First-principles data

## Cu3Au-type PtCu3, Ru-for-Pt substitution, 1 out of 8
HSE12s results
density of states within about 0.4 eV of the Fermi level: 0.285 states/eV per atom
spin polarisation near the Fermi level: -14.03 %
net spin moment of the cell: 1.634 μB
largest spin moment on one atom: 1.606 μB

## Zr2PtPdCu2In2 (P-4m2), neutral missing In atom, cell size N_atoms = 32
LDA results
density of states within about 0.4 eV of the Fermi level: 0.539 states/eV per atom

## intermetallic Nb3Mo3CuAl (R3)
PBEsol results
density of states within about 0.4 eV of the Fermi level: 1.079 states/eV per atom

## Ba4Pd3 (I-43d), neutral Ba interstitial, 28-atom cell
r2SCAN results
density of states within about 0.4 eV of the Fermi level: 0.606 states/eV per atom

## intermetallic Y2Au3Ga4Al (C222)
optB88-vdW results
density of states within about 0.4 eV of the Fermi level: 0.369 states/eV per atom

## Ti2NbMo3N6 (R3), As substituting for N (site 1 of 2), 1 in 24
PBEsol results
density of states within about 0.4 eV of the Fermi level: 0.353 states/eV per atom

## intermetallic Cu4SnPb7 (P-43m)
r2SCAN+SOC results
remark: doubtful
density of states within about 0.4 eV of the Fermi level: 0.525 states/eV per atom

## intermetallic Ta6Mo (R-3m), Zr-for-Ta substitution (next to 3 Mo and 11 Ta), 1 out of 24
PBEsol results
density of states within about 0.4 eV of the Fermi level: 1.194 states/eV per atom

## intermetallic HfCu2Al (P6_3/mmc)
LDA results
density of states within about 0.4 eV of the Fermi level: 0.373 states/eV per atom

## La2Ni3GaGe4 (P-4m2), neutral Ge-on-Ni antisite (4-fold site), 30-atom cell
PBEsol results
density of states within about 0.4 eV of the Fermi level: 0.359 states/eV per atom

## Mg3La2Zn3 (R3m), Ga substituting for Zn (site 1 of 3), 1 in 12
r2SCAN results
density of states within about 0.4 eV of the Fermi level: 0.408 states/eV per atom

## Hf2NbS3Te3 (P3m1), Ta-for-Nb substitution, 1 out of 4
r2SCAN+D3(BJ) results
density of states within about 0.4 eV of the Fermi level: 0.396 states/eV per atom

## Pd3NiSi4 (palladium nickel silicide) (Pm)
PBEsol results
density of states within about 0.4 eV of the Fermi level: 0.290 states/eV per atom

## Nb6Mo5Ge (niobium molybdenum germanide) (C2/m), W-for-Mo substitution (site 3 of 3), 1 out of 10
BLYP results
density of states within about 0.4 eV of the Fermi level: 0.648 states/eV per atom

## HfW2TiSi4 (hafnium tungsten titanium silicide) (Pm)
LDA results
density of states within about 0.4 eV of the Fermi level: 0.454 states/eV per atom

## BaCaRh6Ge4 (barium calcium rhodium germanide) (P6/mmm)
LDA results
remark: doubtful
density of states within about 0.4 eV of the Fermi level: 0.428 states/eV per atom

## intermetallic Cr2PtRh5 (Fmm2), near configuration
r2SCAN results
density of states within about 0.4 eV of the Fermi level: 1.007 states/eV per atom
spin polarisation near the Fermi level: 26.91 %
net spin moment of the cell: 7.545 μB
largest spin moment on one atom: 2.827 μB
interaction energy of the pair (negative for attraction): 0.035 eV

## CuGePSe (R3m), Bi substituting for Se, 1 in 13
HISS results
density of states within about 0.4 eV of the Fermi level: 0.151 states/eV per atom

## intermetallic ZrPd9Au2 (P4/mmm), Cu-for-Au substitution, 1 out of 4
r2SCAN results
density of states within about 0.4 eV of the Fermi level: 0.794 states/eV per atom

## intermetallic AgSnBi (R-3m), neutral missing Sn atom, cell size N_atoms = 24
HISS results
density of states within about 0.4 eV of the Fermi level: 0.237 states/eV per atom

## intermetallic HfIr6Ga5 (Immm), neutral antisite Ir on the Ga sublattice (next to 4 Ga, 2 Hf and 8 Ir), cell size N_atoms = 24
PBEsol results
density of states within about 0.4 eV of the Fermi level: 0.394 states/eV per atom

## Ga6Al2N5P3 (Cm), As-for-P substitution (site 3 of 3), 1 out of 6
HISS results
density of states within about 0.4 eV of the Fermi level: 0.010 states/eV per atom

## CuCoNiS4 (copper cobalt nickel sulfide) (Imma)
TM results
density of states within about 0.4 eV of the Fermi level: 0.400 states/eV per atom

## ZrTaSeTe3 (P3m1)
r2SCAN+D3(BJ)-ATM results
density of states within about 0.4 eV of the Fermi level: 0.406 states/eV per atom

## intermetallic Mg4GaSn (P4/mmm)
HSE06 results
density of states within about 0.4 eV of the Fermi level: 0.300 states/eV per atom

## Ir2O2F3 (C2/c)
r2SCAN results
density of states within about 0.4 eV of the Fermi level: 0.409 states/eV per atom

## intermetallic PtPd4Cu3 (Pmma), neutral antisite Cu on the Pt sublattice, cell size N_atoms = 32
r2SCAN results
density of states within about 0.4 eV of the Fermi level: 0.814 states/eV per atom

## intermetallic TaNb5Ir2 (P-4m2), Hf-for-Nb substitution (site 2 of 2), 1 out of 20
HSE06 results
density of states within about 0.4 eV of the Fermi level: 0.436 states/eV per atom

## A15 V3Ir (Pm-3n), Pt-for-Ir substitution, dopant: Pt, 25%
vdW-DF-cx results
density of states within about 0.4 eV of the Fermi level: 0.937 states/eV per atom

## Ti3C2Si (P6_3/mmc), Be-for-Si substitution, 1 out of 8
HSE06 results
density of states within about 0.4 eV of the Fermi level: 0.233 states/eV per atom

## intermetallic Pd5Bi2 (P-1)
r2SCAN results
density of states within about 0.4 eV of the Fermi level: 0.463 states/eV per atom

## intermetallic Pd4CdGa (P1)
r2SCAN results
density of states within about 0.4 eV of the Fermi level: 0.315 states/eV per atom
energy of mixing from Pd2Cd and Pd2Ga in the C2/m structure: 5.313 meV/atom